DFT results

## La2Pt3AgSi4 in P-4m2, neutral Si vacancy (site 2 of 3), 40-atom cell
r2SCAN results
mean outward relaxation of the nearest neighbours around the defect: 0.060 Å
maximum host-atom displacement: 0.098 Å

## Cu5Pt in Cm, monoclinic, point defect Au_{Cu} (site 5 of 5), 1 in 30
PBEsol results
substitutional energy: 0.21 eV

## Na3SbCo2O6 in C2/m, (010) surface, 4.5 Å film
r2SCAN results
remark: doubtful: the run may have ended in a false, metastable or unconverged electronic or spin state
⟨dNN⟩: 2.064 Å
slab thickness between the outermost nuclei: 3.459 Å

## ZnAgNiLa2(010) surface in P21/m, monoclinic, 9.0 Å film
HSE06 results
average DOS within approximately ±0.2 eV of the Fermi level: 0.578 states/eV per atom

## AgBaSeF in P4/nmm, tetragonal
HSE06 results
computed electronic band gap: 2.24 eV

## CuTiHf, (110)-oriented film, about 11 Å thick
r2SCAN results
workfunction: 4.05 eV

## TiZr2Si2(100) surface in P4/mbm, tetragonal, 10.2 Å film
HSE06 results
remark: doubtful: it includes the strain energy of another functional's geometry
γ_surf: 2.51 J/m2

## CuAu11Sr in P-1, triclinic
PBEsol results
remark: doubtful
average DOS within approximately ±0.4 eV of the Fermi level: 0.262 states/eV per atom

## Al5As2Sb3(010) surface in Cm, monoclinic, 6.3 Å film
r2SCAN results
ionization potential (IP): 5.32 eV

## Zr4Nb2C3N3 in C2/m, W substituting for Zr, 1 in 12
PET-OMat-S (machine-learned potential) results
substitutional energy: 3.06 eV

## Mg5Ca3C16 in Fmmm, orthorhombic
HSE06 results
mean atomic volume: 14.5 A^3/atom

## BiSc2SbTe6 in Pm, monoclinic, free-standing 2D crystal, 2 layers
rev-vdW-DF2 results
remark: doubtful
EA: 5.79 eV

## Bi2Sc2Sb2Te9 in Cm, monoclinic
r²SCAN+rVV10 results
remark: doubtful: it includes the strain energy of another functional's geometry
formation enthalpy: -0.60 eV per atom

## MgCdY2As2O2 in P-4m2, tetragonal
r²SCAN+D3(BJ)-ATM results
mean atomic volume: 18.4 A^3/atom

## bismuth indate (BiInO3) in R3c, rhombohedral
r2SCAN results
lattice constant a: 5.862 Å
cell length c: 14.61 Å

## Zn2CuBa(11-20) surface in R-3m, rhombohedral, 6.4 Å film
WC results
γ_surf: 1.09 J/m2

## Ni4LaSi2(101) surface in I4/mcm, tetragonal, 12.8 Å film
HSE06 results
average DOS within approximately ±0.2 eV of the Fermi level: 0.443 states/eV per atom

## W2Ta2Se5Te3 in P1, triclinic, point defect V_{W}^0 (next to 3 Se and 3 Te), 24-atom cell
optB88-vdW results
average DOS within approximately ±0.4 eV of the Fermi level: 0.395 states/eV per atom

## Pt6Y2P(0001) surface in R-3m, rhombohedral, 11.3 Å film
r2SCAN results
γ_surf: 1.05 J/m2

## Al2Pt3(0001) surface in P63/mmc, hexagonal, 13.0 Å film
PBEsol results
workfunction: 4.97 eV

## AlLaGeO5 in C2/c, monoclinic
SevenNet-l3i5+D3(BJ) (machine-learned potential) results
formation enthalpy: -2.78 eV per atom

## TiAgCuMgS4 in I-4, tetragonal
AM05 results
mean atomic volume: 20.6 A^3/atom

## AuLaGe(11-20) surface in P-6m2, hexagonal, 8.8 Å film
r2SCAN results
average DOS within approximately ±0.2 eV of the Fermi level: 0.621 states/eV per atom

## Bi2SSeI2 in Pm, monoclinic, free-standing 2D crystal, 3 layers
r²SCAN+rVV10 results
remark: doubtful
EA: 4.47 eV

## In2Ga6N7Sb in Pm, O substituting for N (site 5 of 7), 1 in 14
AM05 results
average DOS within approximately ±0.4 eV of the Fermi level: 0.097 states/eV per atom

## AgLa3O6 in P2/m, monoclinic, point defect Se_{O} (next to 4 La), 16.7% Se
mBEEF results
computed largest eigenvalue gap in the neighborhood of the Fermi level: 2.388 eV
computed E_gap (HOMO-LUMO): 0.000 eV

## Cu5Pd4Rh in P4/mmm, tetragonal, point defect Cu_{Pd}^0 (site 1 of 2), 40-atom cell, from the pure elements
r2SCAN results
energy of formation: 0.14 eV

## Sn3ZrSe8 in P2/m, monoclinic
OFR2 results
remark: doubtful: it includes the strain energy of another functional's geometry
formation enthalpy: -0.62 eV per atom

## In2Au3Pt in C2/m, monoclinic, point defect V_{In}^0 (6-fold site), 36-atom cell
PBEsol results
mean outward relaxation of the nearest neighbours around the defect: -0.184 Å
maximum host-atom displacement: 1.127 Å

## SnHf2S4Se2 in Cm, monoclinic
r²SCAN+D3(BJ) results
computed min. direct gap: 1.577 eV

## SrMnSi in P4/nmm, (100) surface, 7.9 Å film
LDA results
total magnetic moment per atom: 0.55 Bohr magnetons per atom

## AlCr(110) surface in Imma, orthorhombic, 8.6 Å film
PBEsol+DMFT results
largest persistent d-electron local moment in the paramagnet: 2.953 μ_B
largest instantaneous d-shell magnetic moment: 3.362 μ_B